Simulation summary

Task: estimate the r2SCAN shifted to the HSE06 gap result for Pb2In2Si2O9 (Pna21).
Answer: onset of direct absorption at 1 per μm 4.89 eV, calculated onset above band gap 0.35 eV, onset of direct absorption at 10 per μm 5.20 eV, direct absorption at 589 nm 0.00 per μm and efficiency of an ideal solar cell 0.5 μm thick by direct absorption 0.0 %